Simulation summary

[r2SCAN] low-density a-InGaZnO₄ (ρ = 5.24 g/cm³), In atom (bonded to 4 O; 3.73 Å from the defect) at an O vacancy holding one H (charge +1; as H on metal; the missing O was bonded to 1 In and 2 Zn; nearest metals In at 1.9 Å, Zn at 2.2 Å, Zn at 2.3 Å, Zn at 3.3 Å and In at 4.1 Å) (remark: not checked against measurements; a learned potential made the glass; includes a lasting rearrangement of the glass; without the cell's charged background, about 0.2 eV higher per unit of positive charge; with the core hole its sign may differ): In 1s XPS binding energy shift (initial-state approximation) referenced to the mean of all In sites in the defect-free film = -0.06 eV, initial-state In 1s core-level binding energy shift relative to the same atom in the defect-free structure = -0.05 eV